Computed values

When KAsS2 (P-3m1, trigonal) is calculated with SCAN, the formation energy is -0.68 eV per atom. We ran r2SCAN+SOC on Ba2AuAs (Fm-3m, cubic) and found that its formation energy is -1.12 eV per atom. When K2Ca2BiAs (P4mm, tetragonal) is calculated with PBEsol, the formation energy is -0.77 eV per atom. We ran PET-OMat-S (machine-learned potential) on Sr2HfS4 (Pbam, orthorhombic) and found that its formation energy is -1.90 eV per atom. We ran LDA on NaKPdC2 (P3m1, trigonal) and found that its formation energy is 0.11 eV per atom. When Ag2AlBS4 (I-4, tetragonal) is calculated with PBEsol, the formation energy is -0.53 eV per atom. When K2SnH6 (Fm-3m, cubic) is calculated with AM05 (remark: doubtful: it includes the strain energy of another functional's geometry), the formation energy is -0.05 eV per atom. We ran r2SCAN on MgAg2SiS4 (P-42m, tetragonal) and found that its formation energy is -0.77 eV per atom. When Rb2PbI4 (C2/m, monoclinic) is calculated with r2SCAN, the formation energy is -1.45 eV per atom. We ran optB86b-vdW on InGa5P5As (P3m1, trigonal) (remark: doubtful: it includes the strain energy of another functional's geometry) and found that its formation energy is -0.34 eV per atom. When Au2TiF6 (P-31m, trigonal) is calculated with AM05, the formation energy is -1.99 eV per atom. When C5Sn3 (R3m, rhombohedral) is calculated with HSE06, the formation energy is 1.42 eV per atom.